Simulation summary

Compound; Space group; Case; Method; Remark; Result
BaLi4As2; R-3m; -; AM05; -; reciprocal of the direction-averaged inverse hole effective mass 0.356 m₀
NbTaLa2O8; Cm; -; DFT (PBEsol); -; computed band gap 3.1 eV
CaSrS4; P2/c; -; HSEsol; -; "transverse acoustic velocity v_T in polycrystalline form 2.547 km/s; Debye temperature from elastic constants 294.7 K"
LuCoH6; R-3m; +1.5% biaxial strain in the (0001) plane; DFT (PBEsol); -; "softest optical mode frequency at q = 0 (negative if unstable) 57.76 cm^-1; orientationally averaged electronic relative permittivity ε_r,∞ 9.478; n_∞ (orientational average) 3.079; birefringence Δn (n_e − n_o) 0.155"
AlYLi2Se2S2; C2; -; HSE06 hybrid DFT; doubtful: two programs disagree under PBEsol; a 12.51 Å
Cd3MnSe4; P-42m; -; HLE17; -; magnetic moment 0.0 μB per atom
BiLi2K; Pmmn; -; DFT (PBEsol); -; E_f -0.5 eV per atom
ScHOSe; P21/m; -; DFT (PBEsol); -; electron band mass 1.16 m₀